Simulation summary

Within scalar-relativistic r2SCAN, an isolated pair of neutral As and I atoms (lowest electronic state found, spin-unrestricted) is found to have a ⟨S²⟩ value at R = 0.3 Å of 2.03, a ⟨S²⟩ value at R = 0.35 Å of 1.00, a ⟨S²⟩ value at R = 0.4 Å of 1.00, a ⟨S²⟩ value at R = 0.45 Å of 2.00, a ⟨S²⟩ value at R = 0.5 Å of 6.01 and a ⟨S²⟩ value at R = 0.6 Å of 6.01. the second transition state in the aqueous cleavage of the B-O bond of [B(OH)2F-OSiH3]⁻ (a cluster model of borosilicate glass) by OH⁻ (3 further explicit waters, etchant at 1 mol/L, dissociative path; at this point: B-O forms and 2 H transfers) was studied in ωB97M-V/SMD//B3LYP-D4 (remark: continuum solvation is poor at so high a charge), where its IAO net charge q(B) of the central atom equals 0.97 e, its IAO partial charge of the leaving oxygen atom equals -1.05 e and its forming-bond B–O Wiberg index equals 0.28. Ir_6/α-cristobalite SiO2(101) with 4.9 single Si–OH groups per nm² (lowest form found, unreacted with the surface) was studied in HSE06+D3(BJ)//r2SCAN+rVV10 (remark: the same calculation in r2SCAN+rVV10 missed its lab check; may include a change of the surface itself; rests on an intact structure that is metastable against reacting with the surface), where its E_b = [n E_adatom/slab − E_cluster/slab − (n − 1) E_slab]/n equals 2.71 eV, its per-atom atomisation energy of the adsorbed cluster into gas-phase atoms, leaving the clean slab equals 3.80 eV and its energy required to break up into separate 4- and 2-atom clusters on the surface equals 4.17 eV. Within GGA-PBEsol, the band of the rock of NH2 bonded to Si (the higher in wavenumber of 2 such; one mode per cell) at the reacting site after the step N-H* + MoO2Cl2 → N-MoO2Cl* + HCl on (2×1)-reconstructed Si(100) surface with each dimer capped by one NH2 and one H and all NH2 on the same side of the row (1.2 nm² cell) (remark: not checked against measurements; the product may have lower forms; rough, from few k-points) is found to have an IR intensity per cell summed over both in-plane directions of 58 km/mol. Within ωB97M-V//ωB97X-D3(BJ), the gas-phase oxidative addition of HI to Ni(CO)3 to form NiHI(CO)3 is found to have an Eckart tunneling correction factor for the highest transition state at 100 °C of 1, an Eckart tunneling correction factor for the highest transition state at 200 °C of 1, an Eckart tunneling correction factor for the highest transition state at 300 °C of 1 and an Eckart tunneling correction factor for the highest transition state at 400 °C of 1. F-covered Al(111) at a coverage of 4.8 F atoms/nm², starting from the clean surface (0.83 nm² cell) was studied in rev-vdW-DF2//r2SCAN+rVV10 (remark: a rebuilt layer, which a real surface needn't reach; r2SCAN+rVV10 missed its lab check on level shifts), where its work function (WF) equals 4.72 eV and its work function change relative to the unmodified surface equals 0.48 eV. Within HSE06 on r2SCAN geometries, a metal with a share of the trapped electrons at interstitial H (charge -1; with two electrons trapped on metals) in a-InGaZnO4 cooled at a rate of 270 × 10¹² K/s (remark: such values missed their lab check; a learned potential made the glass; some sites include a lasting rearrangement of the glass; most sites are probably less stable than at charge +1) is found to have a magnitude of the ⁷¹Ga quadrupole coupling constant C_Q, averaged over 8 sites where the metal is Ga of 19.6 MHz, a min abs(C_Q) of ⁷¹Ga for 8 sites with Ga as that atom of 9.0 MHz, a largest magnitude of the ⁷¹Ga quadrupole coupling constant C_Q over 8 sites where the metal is Ga of 37.9 MHz and a SD (1σ) of absolute ⁷¹Ga C_Q values (8 Ga sites) of 10.7 MHz. the reaction cyclo[CH(SiCl)CHCHCHCH]* → cyclo[CH(Si)CHCHCHCH]* + Cl* on Si-terminated NiSi2(111) was studied in rev-vdW-DF2 (remark: not checked against measurements), where its ΔE of reaction with adsorbates at infinite separation equals -0.05 eV. An ordered monolayer of the silanetriol C10H7F17O3Si (O-H* + R-Si(OH)3 → O-Si(OH)2R* + H2O, R = 1H,1H,2H,2H-perfluorodecyl) on hydroxylated α-Al2O3(0001) slab with 15.3 bridging OH per nm² of surface was studied in BEEF-vdW on rev-vdW-DF2 geometries (remark: not checked against measurements; the silanes aren't cross-linked; a small difference, which magnifies errors), where its differential reaction energy per molecule from 2.56 to 3.41 molecules/nm² (negative = favorable) equals -0.7 eV. Within optB88-vdW//r2SCAN+rVV10, the reaction AlEt3 → AlEt2* + Et* (AlEt3 = triethylaluminium) on W(110) (clean surface) (1.13 nm² cell) (remark: r2SCAN+rVV10 missed its lab check on barriers; a lower path may exist; a lower, reacted state exists; the saddle may be that of another motion) is found to have a transition-state energy relative to the adsorbed state of -0.03 eV. the reaction Ru(chd)(CO)3* → Ru(cyclo[CH2CHCHCHCHCH])(CO)3* + H* on Ru(0001) precovered with 10.1 O per nm² (1.59 nm² cell, chd: 1,3-cyclohexadiene) was studied in rev-vdW-DF2 (remark: this method puts whole depositions too far uphill), where its ΔE of reaction with adsorbates at infinite separation equals 0.31 eV. C migration by the interstitial mechanism in HfO2 (space group Pca21) (path: the lowest for long-range travel along one line, charge -2) was studied in HSE (remark: a rival form or path lies close; not checked against measurements), where its pressure derivative of the migration barrier, dE_m/dP equals 4.1 Å^3, its dE_m/dε for in-plane biaxial strain, (001) plane (ε > 0 in tension) equals -167 meV/% and its strain derivative of the migration barrier for uniaxial stress along [100] (tensile strain positive) equals -26 meV/%. Within rev-vdW-DF2, silver atom replacing tungsten in a free-standing 2H-WSe2 monolayer (remark: such values missed their lab check) is found to have a (-/2-) defect level above the top of the valence band of 1.93 eV, a (-/2-) defect level below the bottom of the conduction band of -0.33 eV and a (-1/-2) transition level referenced to vacuum of -3.39 eV. a free-standing (101) film of 5 cation layers cut from tetragonal (P42/nmc) ZrO2 (indexed on a 3.6 × 3.6 × 5.2 Å cell, with 1 H2O taken up on each face per 45 Å² cell) was studied in r2SCAN+rVV10 (remark: not checked against measurements; sensitive to the arrangement of H; the k-mesh can miss a band edge), where its electron affinity from the bulk CBM, averaged over both surfaces equals 2.62 eV. Within HSE, wurtzite AlN with Zn on 12.5% of the cation sites and Mo on 4.17% of the cation sites (stress-free, one quasi-random Al40Zn6Mo2N48 cell, single domain) (remark: not checked against measurements) is found to have a piezoelectric coefficient e33 of 1.53 C/m2, a piezoelectric coefficient e31 of -0.54 C/m2, a piezoelectric coefficient e15 of -0.27 C/m2 and an e31,f piezoelectric coefficient of a substrate-clamped film of -1.06 C/m2. an extra Cu in BPSG doped at 3 B and 2 P per 14 Si (charge +1, mean over cells' lowest sites) was studied in r²SCAN (remark: this method missed its lab check; the glass is a bond-switching model), where its d_NN of Cu equals 1.85 Å. The reaction InCp → In* + C5H5* (InCp = (cyclopentadienyl)indium) on clean TiN(100) surface (1.16 nm² cell) was studied in RPBE//r2SCAN+rVV10 (remark: not checked against measurements), where its reaction energy from the separated reactants to the adsorbed products equals 0.52 eV. Within ωB97M-V/SMD//B3LYP-D4 with 12 explicit outer waters, [Y(NO3)(H2O)7]2+ in water (dodecahedral, singlet, ligand bound by 1 O; ligand, in any protonation state: nitrate) is found to have a total outer-water charge (IAO) of 0.71 e. γ′-Cu3Al (with the a axis shorter than b) was studied in RPBE (remark: not checked against measurements), where its specific Sharvin conductance, (001) plane equals 0.929 ×10¹⁵ S/m², its specific Sharvin conductance, (100) plane equals 1.01 ×10¹⁵ S/m², its specific Sharvin conductance, (010) plane equals 0.948 ×10¹⁵ S/m², its specific Sharvin conductance, (110) plane equals 0.983 ×10¹⁵ S/m², its specific Sharvin conductance, (101) plane equals 0.997 ×10¹⁵ S/m² and its specific Sharvin conductance, (011) plane equals 0.961 ×10¹⁵ S/m². Within LAK, orthorhombic YPdAl (r2SCAN structure, axes b < a < c) is found to have a specific Sharvin conductance, (001) plane of 0.298 ×10¹⁵ S/m², a specific Sharvin conductance, (100) plane of 0.365 ×10¹⁵ S/m², a specific Sharvin conductance, (010) plane of 0.399 ×10¹⁵ S/m², a specific Sharvin conductance, (110) plane of 0.411 ×10¹⁵ S/m², a specific Sharvin conductance, (101) plane of 0.364 ×10¹⁵ S/m² and a specific Sharvin conductance, (011) plane of 0.392 ×10¹⁵ S/m². Within PBE0-D3(BJ)//ωB97X-D3(BJ), the gas-phase dissociative ionization e⁻ + SeMeCl → SeMe⁺ + Cl + 2 e⁻ (remark: not checked against measurements) is found to have a thermodynamic threshold (T = 0 K) of 11.46 eV. Within r2SCAN+rVV10, an isolated Ag atom on suspended graphene with a 555-777 reconstructed double vacancy (where it lands) (remark: this method missed its lab check) is found to have an absolute out-of-plane displacement from the sheet mid-plane of 2.28 Å. Within optB88-vdW//rev-vdW-DF2, the reaction HCl* + O* → OH* + Cl* on Al-terminated γ-TiAl(110) (remark: the same calculation in rev-vdW-DF2 missed its lab check) is found to have an activation barrier with respect to the separately adsorbed reactants of 0.09 eV. Within DLPNO-CCSD(T)/CBS//B3LYP-D4 plus ωB97M-V/SMD solvation, the aqueous cleavage of the Si-F bond of SiH2(SiH3)-F (a cluster model of silicon after a halogen's etch) by OH⁻ (3 further explicit waters, etchant at 1 mol/L, associative path) (remark: this method missed its lab check; rough, as its top isn't a saddle) is found to have an activation free energy at 25 °C (largest rise from the reactants or any earlier minimum) of 35.8 kJ mol⁻¹ and a common logarithm of the transition-state theory (TST) rate per bond per second in 1 molar etchant at 25 °C of 6.5. Within PBE0-D3(BJ)//ωB97X-D3(BJ), dissociative electron attachment to gas-phase CF3OCHF2 yielding CF3OCF2⁻ + H (parent molecule: difluoromethyl trifluoromethyl ether) (remark: not checked against measurements) is found to have a thermodynamic threshold (T = 0 K) of 2.27 eV. Within rev-vdW-DF2, SiCl4(a) → SiCl3(a) + Cl(a) on the Si-terminated (110) face of Mo3Si (remark: DFT didn't follow the whole path) is found to have a Si-Cl bond length in the transition state (breaking bond) of 2.14 Å, a magnitude of the TS imaginary frequency with the slab atoms held fixed of 99 cm⁻¹, a net QTAIM charge on the adsorbate in the transition state of -0.25 e and a ΔZPE‡ (forward) of -0.02 eV. Within r2SCAN+rVV10+SOC, F adsorbed on free-standing single-layer InSe (remark: the same atoms are lower as another defect; such values missed their lab check) is found to have a (+/0) defect level above the top of the valence band of 1.10 eV, a (+/0) defect level below the bottom of the conduction band of 0.95 eV, a (+1/0) transition level referenced to vacuum of -5.14 eV, a (0/-) defect level above the top of the valence band of 1.09 eV, a (0/-) defect level below the bottom of the conduction band of 0.96 eV and a (0/-1) transition level referenced to vacuum of -5.15 eV. the product complex of the gas-phase silylation Mo(N(CH3)2)4 + SiH4 → Mo(N(CH3)2)3(SiH3) + HN(CH3)2 (singlet) was studied in ωB97X-D3(BJ), where its entropy minus the summed entropies of the isolated reactants, all at 1 bar and 298 K equals -145.2 J/(mol K) and its net charge of the first reactant fragment from Hirshfeld population analysis equals 0.15 e. Co on Mg's site in MgO (space group Fm-3m) (in its lowest form at each charge) was studied in r²SCAN (remark: the spin is unsure; not checked against measurements), where its relaxation volume for q = +1, E_F at the VBM equals -3.1 Å^3, its V_rel (q = +1, E_F = CBM) equals 6.7 Å^3, its rate of change of the formation energy with equibiaxial tensile strain in (001), charge +1, Fermi level at the top of the valence band equals 44 meV/% and its dE_f/dε (uniaxial stress ∥ [110], tensile ε > 0, q = +1, E_F = E_VBM) equals 21 meV/%. Within ωB97M-V//r2SCAN+rVV10, the reaction SiH3* → SiH3(g) (desorption of a radical) at a surface C atom on otherwise H-terminated 4H-SiC(000-1) (a neighbouring C bears H, 0.98 nm² cell) (remark: not checked against measurements) is found to have a desorption energy, ΔE_des of 4.40 eV. Within r2SCAN on HSE06 geometries, Mg on Ti's site in rutile TiO2 (space group P42/mnm) (charge -1, spin 1/2, about Cs symmetry, nucleus: Ti with 6 O at 1.85 to 2.10 Å, 2.1 Å from the atom with the most spin) (remark: this charge is never the stable one) is found to have a nuclear quadrupole coupling constant C_Q of ⁴⁷Ti of -11.3 MHz and an integrated spin magnetization in the atom's Voronoi volume of -0.025 electrons. Within PBE0-D3(BJ)//ωB97X-D3(BJ), the gas-phase bond fission of OsI3 yielding OsI2 + I (remark: not checked against measurements) is found to have a 0 K bond dissociation energy of 2.27 eV.